Computed values

r2SCAN meta-GGA predicts that tetragonal CaHfPt (space group No. 129) has a density of 9.11 g/cm³, an energy above competing phases of 8 meV/atom, a cohesive energy of 5.55 eV/atom and a states at Fermi level of 0.77 per eV per atom. r2SCAN meta-GGA predicts that trigonal Sc6O (space group No. 162) has a density of 3.24 g/cm³, a cohesive energy of 4.76 eV/atom and a states at Fermi level of 0.783 per eV per atom. r2SCAN meta-GGA predicts that orthorhombic NiCuSb2 (space group No. 51) has a density of 8.32 g/cm³, an energy above competing phases of 41 meV/atom, a cohesive energy of 3.51 eV/atom and a states at Fermi level of 0.49 per eV per atom. Experimentally, GaTe (C2/m) has a density of 5.44 g/cm³ (monoclinic). r²SCAN+rVV10 predicts that m-gallium(II) telluride has a density of 5.40 g/cm³, an energy above competing phases of -87 meV/atom and a cohesive energy of 3.17 eV/atom.